When bulk self-diffusion of iridium is calculated with PBEsol (remark: the same calculation in r2SCAN missed its lab check), the E_f(V_Ir) is 1.91 eV and the energy required to form an Ir self-interstitial is 9.79 eV.